Cr3Te4 (space group I-43m, cubic)
functional: r2SCAN meta-GGA
heat of formation: -0.4 eV atom⁻¹

Rb4Ge12Si11 (space group Pm-3n, cubic)
functional: r2SCAN+rVV10
heat of formation: -0.1 eV atom⁻¹

Li3SeF (space group Pm-3m)
functional: r2SCAN meta-GGA
heat of formation: -2.1 eV atom⁻¹

LiB6N4 (space group P-3, trigonal)
functional: r2SCAN meta-GGA
heat of formation: -0.9 eV atom⁻¹

KNa2VO4 (space group I-42m, tetragonal)
functional: r2SCAN meta-GGA
heat of formation: -2.4 eV atom⁻¹

LaY35UMo5O72 (space group P1, triclinic)
functional: GGA-PBEsol
heat of formation: -3.4 eV atom⁻¹

Ni2Si3P3 (space group R-3, rhombohedral)
functional: r2SCAN meta-GGA
heat of formation: -0.3 eV atom⁻¹

ScSiTe (space group P4/nmm, tetragonal), spin polarization neglected
functional: r2SCAN meta-GGA
heat of formation: -0.8 eV atom⁻¹

orthorhombic perovskite bismuth indate (space group Pna21, orthorhombic)
functional: HSEsol
heat of formation: -1.4 eV atom⁻¹

Sm2Zr2O5S2 (space group I4/mmm)
functional: r2SCAN meta-GGA
heat of formation: -3.4 eV atom⁻¹

AgTaO3 (silver tantalate) (space group R-3c, rhombohedral)
functional: r2SCAN+rVV10
heat of formation: -2.3 eV atom⁻¹

Ca5Cu6PbP6 (space group P-31m, trigonal)
functional: r2SCAN meta-GGA
heat of formation: -0.8 eV atom⁻¹

NaZrInB (space group P-3m1, trigonal)
functional: r2SCAN+rVV10
heat of formation: -0.5 eV atom⁻¹

Al3VO6 (space group C2, monoclinic)
functional: r2SCAN+U
heat of formation: -3.1 eV atom⁻¹

CsNaAl2Te2S2 (space group C2/m, monoclinic)
functional: r2SCAN+rVV10
heat of formation: -1.1 eV atom⁻¹

ScIn4O5(OH)Cl4 (space group P21/m, monoclinic)
functional: optB86b-vdW
heat of formation: -1.8 eV atom⁻¹

LiCu3BeSi2SeS6 (space group Cc, monoclinic)
functional: HSE06 hybrid DFT
heat of formation: -0.8 eV atom⁻¹

Ta2ReP (space group I-42m, tetragonal)
functional: r2SCAN+rVV10
heat of formation: -0.5 eV atom⁻¹

KTlMgSnO4 (space group R3c, rhombohedral)
functional: r2SCAN meta-GGA
heat of formation: -1.8 eV atom⁻¹

Ti2SiC (space group P63/mmc)
functional: r2SCAN meta-GGA
heat of formation: -0.9 eV atom⁻¹

Be8Sn5Se10Cl16 (space group P-1, triclinic)
functional: r2SCAN meta-GGA
heat of formation: -1.2 eV atom⁻¹

BaTiW29Al4Ge2B32 (space group Cm, monoclinic)
functional: r2SCAN meta-GGA
heat of formation: -0.4 eV atom⁻¹

MgGa2SiN4 (space group Pmn21, orthorhombic)
functional: r2SCAN meta-GGA
heat of formation: -1.0 eV atom⁻¹

PbGeO4 (space group Pbcn)
functional: r2SCAN meta-GGA
heat of formation: -1.4 eV atom⁻¹

MnGa3Nb11WO36 (space group P1)
functional: r2SCANh
heat of formation: -2.6 eV atom⁻¹

Li5Ta6Se12 (space group Pnnm)
functional: r2SCAN meta-GGA
heat of formation: -1.1 eV atom⁻¹

GeNb2Mo2S8 (space group Imm2)
functional: r2SCAN+rVV10
heat of formation: -1.0 eV atom⁻¹

RuIrCu2 (space group P-3m1, trigonal)
functional: r2SCAN meta-GGA
heat of formation: 0.1 eV atom⁻¹

SnGe2O6 (space group P42/mnm, tetragonal)
functional: HSE06 hybrid DFT
heat of formation: -1.7 eV atom⁻¹

SrCu2SnSe4 (space group Ama2)
functional: r2SCAN meta-GGA
heat of formation: -0.8 eV atom⁻¹

Hf3TiC4 (space group R-3m, rhombohedral)
functional: r2SCAN meta-GGA
heat of formation: -1.0 eV atom⁻¹

CaCu4Au3O12 (space group Im-3, cubic)
functional: r2SCAN meta-GGA
heat of formation: -0.7 eV atom⁻¹